Calculated properties

Task: estimate the r2SCAN+rVV10 result for TlHgInI$_{2}$ (space group P2$_{1}$/m, monoclinic).
Answer: mean Bader basin volume (Tl) 29.0 Å³, mean Bader basin volume (Hg) 32.0 Å³, mean Bader basin volume (In) 27.7 Å³ and mean Bader basin volume (I) 43.7 Å³

Q: What does r2SCAN meta-GGA give for Y$_{2}$RuAlC (space group P4/mmm, tetragonal)?
A: The states at the Fermi level per eV per atom of its element (Y 4d) is 0.40, the states at the Fermi level per eV per atom of its element (Ru 4d) is 0.73, the states at the Fermi level per eV per atom of its element (Al 3p) is 0.38 and the states at the Fermi level per eV per atom of its element (C 2p) is 0.17.

Task: estimate the r2SCAN meta-GGA result for Ba$_{5}$Si$_{2}$As (space group I4/mcm, tetragonal).
Answer: bulk modulus 29 GPa

Q: What does r2SCAN+rVV10 give for KAg$_{2}$Sb$_{2}$ (space group C2/m, monoclinic)?
A: The energy of formation is -0.24 eV per atom.

Task: estimate the r2SCAN meta-GGA result for La$_{3}$Ni$_{2}$Ge$_{4}$ (space group C2/m, monoclinic).
Answer: shear modulus 45.7 GPa, Young's modulus 116 GPa, Poisson ratio 0.27, density 6.90 g/cm³, hydrostatic bulk modulus 84.7 GPa and universal anisotropy index 0.12

Q: What does r2SCAN meta-GGA give for Fe$_{4}$Pt$_{15}$Cu (space group P4/mmm, tetragonal)?
A: The nearest neighbours (Fe–Pt) is 2.71 Å, the nearest neighbours (Pt–Pt) is 2.73 Å and the nearest neighbours (Pt–Cu) is 2.74 Å.

Q: What does r2SCAN+rVV10 give for BaSnBi$_{2}$ (space group Cmcm, orthorhombic)?
A: The volume is 34.5 Å³ per atom.

Q: What does r2SCAN meta-GGA give for ScIrPdGa (space group I$\bar{4}$m2, tetragonal)?
A: The electrons per atom (filled shells, Sc 3d) is 1.8, the band centre from the Fermi level (filled shells, Sc 3d) is -2.97 eV, the electrons per atom (filled shells, Ir 5d) is 8.1, the band centre from the Fermi level (filled shells, Ir 5d) is -2.84 eV, the electrons per atom (filled shells, Pd 4d) is 9.2 and the band centre from the Fermi level (filled shells, Pd 4d) is -3.87 eV.

Q: What does r2SCAN meta-GGA give for BaMgPF (space group P4/nmm, tetragonal)?
A: The shear modulus is 31.2 GPa, the Young's modulus is 77.9 GPa, the Poisson ratio is 0.25, the density is 3.96 g/cm³, the hydrostatic bulk modulus is 51.3 GPa and the universal anisotropy index is 0.35.

Q: What does r2SCAN+rVV10 give for FeTaSe$_{3}$ (space group P2$_{1}$/m, monoclinic)?
A: The volume is 21.9 Å³ per atom.

Q: What does r2SCAN meta-GGA give for TaWMo (space group I4mm, tetragonal)?
A: The field gradient Vzz (Mo) is 0.51 ×10²¹ V/m², the field gradient's asymmetry (Mo) is 0.00, the quadrupole coupling size (Mo) is 0.274 MHz and the highest NQR line (Mo) is 0.082 MHz.

Q: What does r2SCAN meta-GGA give for TiPd$_{9}$Al$_{2}$ (space group P4/mmm, tetragonal)?
A: The electrons per atom (filled shells, Ti 3d) is 2.7, the band centre from the Fermi level (filled shells, Ti 3d) is -2.47 eV, the electrons per atom (filled shells, Pd 4d) is 9.3, the band centre from the Fermi level (filled shells, Pd 4d) is -2.93 eV, the electrons per atom (filled shells, Al 3p) is 1.9 and the band centre from the Fermi level (filled shells, Al 3p) is -3.90 eV.

Q: What does r2SCAN meta-GGA give for Li$_{2}$CaUSe$_{4}$ (space group P2/m, monoclinic)?
A: The energy above hull is 17 meV/atom, the cohesive energy is 4.31 eV/atom and the density is 5.29 g/cm³.

Q: What does r2SCAN+rVV10 give for BaPdH$_{2}$Cl$_{8}$ (space group P$\bar{1}$, triclinic)?
A: The electrons per atom (filled shells, Ba 5p) is 6.0, the band centre from the valence band top (filled shells, Ba 5p) is -11.37 eV, the electrons per atom (filled shells, Pd 4d) is 8.2, the band centre from the valence band top (filled shells, Pd 4d) is -3.66 eV, the electrons per atom (filled shells, H 1s) is 0.5 and the band centre from the valence band top (filled shells, H 1s) is -5.61 eV.

Q: What does r2SCAN meta-GGA give for CaNiGa$_{5}$ (space group P4/mmm, tetragonal)?
A: The permittivity at 633 nm (ε1) is -9.9 and the permittivity at 633 nm (ε2) is 29.

Task: estimate the r2SCAN shifted to the HSE06 gap result for CuTiF6 (space group P-1).
Answer: onset of direct absorption at 1 per μm 4.59 eV, computed onset above band gap 0.07 eV, onset of direct absorption at 10 per μm 6.20 eV, direct absorption at 589 nm 0.00 per μm and efficiency of an ideal solar cell 0.5 μm thick by direct absorption 0.0 %